{"formula": "In2O3 with an amorphous structure", "case": "In atom (neighbours O at 2.09, 2.13, 2.15, 2.28, 2.31 and 2.35 Å; nearest metal In at 3.16 Å; 2.55 Å from the defect) at interstitial H (charge +1; as a hydroxyl; nearest metals In at 2.6 Å, In at 2.6 Å, In at 2.6 Å, In at 2.7 Å and In at 2.8 Å)", "xc": "LAK ΔSCF on r2SCAN geometries", "remark": "not checked against measurements; a learned potential made the glass; without the cell's charged background, about 0.2 eV higher per unit of positive charge", "core-level In 3d binding-energy shift (relative to its element's mean in the defect-free film) [eV]": 0.65}
{"formula": "elementary step (CH3)3CNH2* → CH3C(CH2)(CH3)NH2* + H* over Ru(0001) in the presence of 1.3 adsorbed PhEt molecules per nm²", "case": "1.59 nm² cell, PhEt: ethylbenzene", "xc": "r2SCAN+rVV10//rev-vdW-DF2", "remark": "the same calculation in rev-vdW-DF2 missed its lab check on clean surfaces' barriers; the clean surface's cell may differ in width", "energy of the transition state less that on the clean surface, both relative to the gas [eV]": 0.39}